Computed values

compound & symmetry & system & theory & remark & result \\
\hline
baddeleyite (zirconia) & - & hafnium-on-zirconium substitution adjacent to an oxygen interstitial, charge -1, spin 1/2, about C1 symmetry, nucleus: Zr with 8 O at 2.07 to 2.33 Å, 2.11 Å from the atom with the most spin & PBEsol on HSE06 geometries & this charge is never the stable one & quadrupole interaction constant eQV_zz/h for zirconium-91 25.4 MHz; Voronoi spin population of the atom -0.013 electrons \\
HfZrO4 & Pc & Sc on Hf's site next to Si on Hf's site, polar orthorhombic phase, Hf and Zr in alternate (001) planes, charge 0, spin 1/2, about C1 symmetry, nucleus: Zr with 7 O at 2.04 to 2.34 Å, 3.53 Å from the atom with the most spin & HSE06 & a lower, rearranged state exists & quadrupole interaction constant eQV_zz/h for zirconium-91 -33.5 MHz; quadrupolar asymmetry parameter η_Q 0.88; Voronoi spin population of the atom -0.002 electrons; N_s↑ − N_s↓ in the atom's PAW sphere -0.001 electrons; atomic d spin population ρ_d (PAW sphere) -0.001 electrons \\